Within RPBE on rev-vdW-DF2 geometries, single Re atom on unsupported 1H-phase TaS₂ monolayer with one substitutional O at an upper-face S site (remark: the same calculation in r2SCAN+rVV10 missed its lab check) is found to have a binding strength at the deepest site, measured from the isolated atom (positive if bound) of 5.68 eV, a relative energy of the permeation transition state (reference: isolated atom) of -2.14 eV, an energy change from an adatom on the pristine sheet to the most stable site of -0.57 eV and an energy relative to an adatom on the pristine sheet at the transition state for passing through of 2.97 eV.
the reaction H₂O* + I* → HI* + OH* on Sc/Si-terminated ScSi(010) (axes c < a < b) was studied in harmonic transition-state theory on rev-vdW-DF2 (remark: this method missed its lab check on barriers), where its base-10 logarithm of the per-site forward rate constant in s⁻¹ at 200 °C and unit coverages equals 1.4, its base-10 logarithm of the per-site forward rate constant in s⁻¹ at 300 °C and unit coverages equals 3.2, its base-10 logarithm of the per-site forward rate constant in s⁻¹ at 400 °C and unit coverages equals 4.4 and its log10(k_rev/s⁻¹) at 300 °C, per site at unit coverages equals 12.0.
Within PBEsol at r2SCAN's lattice, Ga-site Cd next to P-site N (Cd_Ga–N_P) in zinc-blende GaP (space group F4̄3m) (charge -1, C3v symmetry, local vibrational mode: the 2nd highest of 2) is found to have a harmonic wavenumber for a supercell of 64 lattice sites with single-k-point sampling of 436 cm⁻¹.
C on N's site in h-BN (space group P63/mmc) (net spin 1 μB at charge 0 and 0 μB at charge -1) was studied in r2SCAN + one-dimensional multiphonon theory with HSE06 coupling (remark: from an extrapolated curve; other routes probably dominate; such values missed their lab check badly, and real capture can be far faster), where its direct non-radiative multiphonon capture cross-section for holes at room temperature, defect initially in charge state -1 equals 3.1e-18 cm².